DFT results

We ran r2SCAN+rVV10 on Sn7Se50 (P1) (no spin) and found that its volume per atom is 27.9 Å3/atom.
We ran r2SCAN+rVV10 on AlCuHg3O5 (P1) and found that its computed E_g (direct) is 0.97 eV.
When Zr3O3N2 (Cmcm) is calculated with r2SCAN, the G is 74 GPa and the E is 196 GPa.
When IrSnZr2 (Pmn2_1) is calculated with r2SCAN, the volume per atom is 21.1 Å3/atom.
When CoFeIr2 (P4mm) is calculated with r2SCAN, the density is 16.02 g/cm3, the cohesive energy of the solid is 5.92 eV atom⁻¹ and the D(E_F) is 0.679 per eV per atom.
We ran optB86b-vdW on carbon dioxide (P2_1) and found that its formation energy is -1.13 eV atom⁻¹.
When ErHOSe (Pnnm) is calculated with r2SCAN+rVV10 (remark: 4f moments left out), the total magnetic moment per atom is 0.00 μB/atom.
When AlBe2NO2 (R3m) is calculated with r2SCAN, the formation energy is -2.42 eV atom⁻¹.
We ran G0W0 with the Bethe-Salpeter equation (from r2SCAN) on Al4Be15O21 (Cm) and found that its computed optical band gap (G0W0-BSE) is 9.84 eV and its computed binding energy of the exciton associated with the optical gap is 0.74 eV.
When Hf3MgMo (C2/m) is calculated with r2SCAN, the formation energy is -0.01 eV atom⁻¹.
When FeCrTe5 (Pnnm) is calculated with r2SCAN+rVV10, the volume per atom is 26.5 Å3/atom.
When BeMg2O3 (Cmc2_1) is calculated with r2SCAN, the total magnetic moment per atom is 0.00 μB/atom.